Calculated properties

Crystal & Symmetry & Theory & V/N [Å³ per atom] \\
\hline
HgPb3Se2Te2 & #65 & SevenNet-l3i5 (machine-learned potential) & 31.4 \\